Computed values

a (0 0 1)-oriented monoclinic IrPtSi2 surface (P2_1/m) (12.2 Å film) was studied in optB86b-vdW, where its mean density of states in a window of roughly ±0.2 eV centred on E_F equals 0.306 states/eV per atom. Within DFT-PBE, a (10-11)-oriented trigonal GeSb2Te4 surface (11.2 Å film) is found to have a mean density of states in a window of roughly ±0.2 eV centred on E_F of 0.401 states/eV per atom. monoclinic NbWS4 (Pm) was studied in DFT (LDA), where its mean density of states in a window of roughly ±0.2 eV centred on E_F equals 0.447 states/eV per atom. A (11-20) film of CoAg (about 8 Å thick, with Pd for the outermost Ag) was studied in DFT-PBE, where its mean density of states in a window of roughly ±0.2 eV centred on E_F equals 1.075 states/eV per atom, its degree of spin polarisation around E_F equals -76.99 % and its largest atomic spin magnetic moment equals 1.926 Bohr magnetons.